DFT results

crystal; symmetry; case; lab value; method; result
MnO; #194; -; MnO (cubic, Fm-3m): density = 5.37 g/cm³ (298 K); PBE+U; crystal density 5.12 g/cc
Co₃FeSe₈; #148; -; -; r2SCAN; "crystal density 7.13 g/cc; energy relative to competing phases 21 meV atom⁻¹; E_coh 3.56 eV atom⁻¹; DOS at E_F 0.31 per eV per atom"
Cs2CuAgC4; I4/mmm; -; -; r2SCAN; "crystal density 3.43 g/cc; energy relative to competing phases 322 meV atom⁻¹; E_coh 4.55 eV atom⁻¹"
Ba₃V₂S₈; #166; without spin polarization; -; PBE; "crystal density 3.70 g/cc; E_coh 4.61 eV atom⁻¹"